Calculated properties

B2 PtAl (Pm-3m), (110) surface, 15.3 Å film by WC => electron work function 4.86 eV
KBBF (KBe2BO3F2) (R32), point defect Ge_B, 1/4 substitution by GGA-PBE => lattice constant a 4.529 Å, lattice constant c 19.52 Å, average nearest-neighbor distance at the 3-coordinate dopant site 1.782 Å, per-atom volume change ΔV/V_0 3.344 %
wurtzite zinc(II) selenide by HSE06+D3(BJ) => theoretical direct gap E_g,dir 2.489 eV; vs expt.: band gap = 2.8 eV (wurtzite, 0 K, direct)
InAl2P2As (Imm2) by GGA-PBEsol (remark: without LO-TO splitting) => highest phonon wavenumber at q = 0 (without LO–TO splitting) 430 1/cm
TaCr2 (P63/mmc), (10-10) surface, 8.4 Å film by GGA-PBEsol (remark: doubtful) => theoretical VBM–CBM gap 0.00 eV
HfTiSi4 (P2/c), (001) surface, slab thickness = 12.2 Å by GGA-PBE => mean density of states in a window of roughly ±0.2 eV centred on E_F 0.491 states/eV per atom
6H-zinc(II) sulfide, (10-10) surface, slab thickness = 11.1 Å by DFT-LDA (remark: doubtful: it includes the strain energy of another functional's geometry) => specific surface energy 1.06 J/m2
Li2PdAl (F-43m), (110) surface, slab thickness = 8.6 Å by GGA-PBE => electron work function 3.92 eV
SiGe (P-6m2), (0001) surface, d_slab = 19.4 Å, hydrogen termination by SCAN => surface energy referenced to the bulk and molecular H2 0.321 J/m2
Ga2Al4PAs5 (P3m1) by HSE06@PBE => theoretical width of the largest electronic gap close to E_F 1.909 eV, theoretical energy gap between occupied and unoccupied states 1.909 eV
FeNiB2 (Pmc21), (010) surface, slab thickness = 3.9 Å by r²SCAN (remark: doubtful) => mean density of states in a window of roughly ±0.2 eV centred on E_F 0.977 states/eV per atom
orthorhombic ZnGeN2 (Pna21), (100) surface, 11.0 Å film by optB88-vdW => valence band maximum below the vacuum level 5.79 eV
NiPO3 (C2/m), point defect Ni_P^0, 30-atom cell, chemical potentials of the pure elements by rev-vdW-DF2 (remark: not the ground state) => energy of formation 2.60 eV
In2Al3P5 (Imm2), (100) surface, slab thickness = 4.0 Å by GGA-PBE => electron affinity χ 3.63 eV
RuGe (Pm-3m), (110) surface, slab thickness = 8.5 Å by rev-vdW-DF2 (remark: doubtful: it includes the strain energy of another functional's geometry) => specific surface energy 1.40 J/m2
Al2PAs (R3m), (11-20) surface, slab thickness = 5.9 Å by HSE06@PBE => valence band maximum below the vacuum level 5.87 eV